When an isolated [110] nanowire with a diameter of 0.64 nm, made of Mo3Si [#223] (15-atom Mo11Si4 repeat unit, axial transport at 300 K) is calculated with r2SCAN (remark: not checked against measurements; magnetic here, unlike the bulk, perhaps spuriously; functionals differ widely on its moments; its moments gain little, and may vanish with more k-points; very sensitive to the Fermi level), the ballistic-limit conductance (chemical potential shift Δμ = -0.2 eV) is 1.48 G₀, the ballistic-limit conductance (chemical potential shift Δμ = -0.1 eV) is 1.26 G₀, the ballistic-limit conductance (chemical potential shift Δμ = +0.1 eV) is 1.40 G₀ and the ballistic-limit conductance (chemical potential shift Δμ = +0.2 eV) is 1.44 G₀.
We ran r2SCAN on an isolated [100] nanowire with a diameter of 0.44 nm, made of HfN [#225] (6-atom Hf3N3 repeat unit, axial transport at 300 K) (remark: not checked against measurements; magnetic here, unlike the bulk, perhaps spuriously; another spin state competes) and found that its conductance in the ballistic limit is 1.40 G₀, its ballistic electrical conductance divided by cross-section area is 0.713 ×10¹⁵ S/m², its ballistic conductance per unit area relative to bulk is 0.666, its conductivity ratio σ/σ_bulk assuming equal, constant relaxation times is 0.330 and its relative contribution of the higher-conductance spin channel to the ballistic conductance is 64 %.
We ran RPBE on rescaled r2SCAN geometries on a free-standing 0.74 nm diameter [0001] nanowire of Re [P63/mmc] (13 atoms per repeat, 300 K, current along the wire) (remark: not checked against measurements) and found that its ballistic-limit conductance (chemical potential shift Δμ = -0.2 eV) is 2.73 G₀, its ballistic-limit conductance (chemical potential shift Δμ = -0.1 eV) is 3.68 G₀, its ballistic-limit conductance (chemical potential shift Δμ = +0.1 eV) is 4.58 G₀ and its ballistic-limit conductance (chemical potential shift Δμ = +0.2 eV) is 6.90 G₀.
We ran RPBE on rescaled r2SCAN geometries on an isolated [0001] nanowire with a diameter of 1.22 nm, made of Cu2Al3 [#164] (40-atom Al24Cu16 repeat unit, axial transport at 300 K) (remark: not checked against measurements) and found that its conductance in the ballistic limit is 7.10 G₀, its ballistic electrical conductance divided by cross-section area is 0.455 ×10¹⁵ S/m², its ballistic conductance per unit area relative to bulk is 0.741 and its conductivity ratio σ/σ_bulk assuming equal, constant relaxation times is 0.351.
When an isolated [110] nanowire with a diameter of 0.8 nm, made of Pt2Si [#139] (18-atom Pt12Si6 repeat unit, axial transport at 300 K) is calculated with RPBE on rescaled r2SCAN geometries (remark: not checked against measurements; very sensitive to the Fermi level), the ballistic-limit conductance (chemical potential shift Δμ = -0.2 eV) is 2.35 G₀, the ballistic-limit conductance (chemical potential shift Δμ = -0.1 eV) is 1.62 G₀, the ballistic-limit conductance (chemical potential shift Δμ = +0.1 eV) is 1.96 G₀ and the ballistic-limit conductance (chemical potential shift Δμ = +0.2 eV) is 2.36 G₀.
We ran PBEsol + non-self-consistent spin-orbit coupling on rescaled r2SCAN geometries on an isolated [111] nanowire with a diameter of 0.87 nm, made of OsSi [#221] (24-atom Os12Si12 repeat unit, axial transport at 300 K) (remark: not checked against measurements) and found that its ballistic-limit conductance (chemical potential shift Δμ = -0.2 eV) is 7.81 G₀, its ballistic-limit conductance (chemical potential shift Δμ = -0.1 eV) is 8.11 G₀, its ballistic-limit conductance (chemical potential shift Δμ = +0.1 eV) is 5.47 G₀ and its ballistic-limit conductance (chemical potential shift Δμ = +0.2 eV) is 4.64 G₀.
We ran RPBE on rescaled r2SCAN geometries on an isolated [110] nanowire with a diameter of 0.8 nm, made of OsAl [#221] (16-atom Al8Os8 repeat unit, axial transport at 300 K) (remark: not checked against measurements; partly reconstructed from the ideal cut; functionals differ widely on its moments; its moments gain little, and may vanish with more k-points) and found that its ballistic-limit conductance (chemical potential shift Δμ = -0.2 eV) is 5.05 G₀, its ballistic-limit conductance (chemical potential shift Δμ = -0.1 eV) is 4.94 G₀, its ballistic-limit conductance (chemical potential shift Δμ = +0.1 eV) is 4.88 G₀ and its ballistic-limit conductance (chemical potential shift Δμ = +0.2 eV) is 3.67 G₀.
When a free-standing 1.06 nm diameter [0001] nanowire of Ni2Al3 [P-3m1] (32 atoms per repeat, as Al19Ni13, 300 K, current along the wire) is calculated with PBEsol on rescaled r2SCAN geometries (remark: not checked against measurements), the conductance in the ballistic limit is 8.97 G₀, the ballistic electrical conductance divided by cross-section area is 0.784 ×10¹⁵ S/m², the ballistic conductance per unit area relative to bulk is 1.70 and the conductivity ratio σ/σ_bulk assuming equal, constant relaxation times is 1.14.
We ran RPBE on rescaled r2SCAN geometries on an isolated [10-10] nanowire with a diameter of 1.03 nm, made of Pt2Al3 [#164] (38-atom Al22Pt16 repeat unit, axial transport at 300 K) (remark: not checked against measurements) and found that its ballistic-limit conductance (chemical potential shift Δμ = -0.2 eV) is 4.09 G₀, its ballistic-limit conductance (chemical potential shift Δμ = -0.1 eV) is 4.77 G₀, its ballistic-limit conductance (chemical potential shift Δμ = +0.1 eV) is 4.35 G₀ and its ballistic-limit conductance (chemical potential shift Δμ = +0.2 eV) is 4.19 G₀.